Calculated properties

At the HSE06-D3(BJ)//r²SCAN+rVV10 level, the reaction [C2H3O2]* + HfCpCl3 → Cl* + [C2H3O2]Hf(C5H5)Cl2* (HfCpCl3 = trichloro(cyclopentadienyl)hafnium) at a full inhibitor layer of acetic acid (bound by AcOH + OH* → C2H3O2* + H2O; 6.7 per nm²), less one molecule per cell, on amorphous HfO2 with 6.7 OH per nm² (1.19 nm² cell) (remark: not checked against measurements; an unconfirmed saddle; one patch of a glass that a learned potential made; other bonds change too) shows a ΔE‡ relative to the separated reactants of 0.05 eV and an Ea from the adsorbed state of 1.33 eV.